Calculated properties

Ca2HfZrO6 [P21/c] by r2SCAN => highest zone-centre vibrational frequency including the LO shift 783 1/cm